{"compound": "LaAlO3 with an amorphous structure", "system": "reaction Al-O + H2 → Al-H + H-O of one molecule with one Al-O bond, reaction at Al in 4-fold O coordination, cleaving a representative 1.78 Å bond to O that is linked to 2 Al and 1 La at 114° and 122° to the cleaved bond", "method": "transition-state theory on r²SCAN+rVV10", "remark": "not checked against measurements; a learned potential made the glass; other bonds change too; may be several orders of magnitude too high; the search is unsure in glasses with a metal; no tunnelling or back reaction", "decadic logarithm of the rate in s⁻¹, normalised per bond, with the dissolved molecules in equilibrium with 1 bar of gas at 25 °C": -31.2}
{"compound": "Hf2Si2O5N2 with an amorphous structure", "system": "reaction Hf-O + NH3 → Hf-NH2 + H-O of one molecule with one Hf-O bond, at one 2.24 Å bond chosen for a low-lying TS, where the attacked Hf has 6 O neighbors and the leaving O has 1 Si and 2 Hf, at 98° and 142° to the bond", "method": "transition-state theory on r²SCAN+rVV10", "remark": "not checked against measurements; a learned potential made the glass; other bonds change too; the search is unsure in glasses with a metal; includes a lasting rearrangement of the glass; no tunnelling or back reaction", "decadic logarithm of the rate in s⁻¹, normalised per bond, with the dissolved molecules in equilibrium with 1 bar of gas at 400 °C": 7.0, "decadic logarithm of the rate in s⁻¹, normalised per bond, with the dissolved molecules in equilibrium with 1 bar of gas at 900 °C": 6.0}